Formula & Space group & Case & Theory & Second-best-axis μ$_n$ at room temperature computed with AMSET [cm²/Vs] & Ratio of POP to total scattering rate for electrons in the pristine crystal at room temperature [%] & Intrinsic electron–polar-phonon scattering rate at room temperature [per ps] & μ$_e$ (n = 10¹⁹ cm⁻³, 300 K, AMSET) [cm²/Vs] & Electrical conductivity at an electron concentration of 10¹⁹ cm⁻³ and 300 K (AMSET) [S/cm] & AMSET-calculated best-axis power factor (PF) at room temperature, maximized over electron concentration [μW/(cm K²)] \\
\hline
AgRbO$_2$ & Cmcm & temperature: 300, carriers: electrons, doping: 19 & r2SCAN & 1 & 98 & 388.1 & 4 & 6 & 20.9 \\
AlZn$_2$CuS$_4$ & I$\bar{4}$2m & temperature: 300, carriers: electrons, doping: 19 & r2SCAN & 288 & 94 & 24.7 & 197 & 315 & 5.5 \\
calcite-type ScBO$_3$ & - & temperature: 300, carriers: electrons, doping: 19 & r2SCAN & 14 & 95 & 74.8 & 14 & 23 & 17.8 \\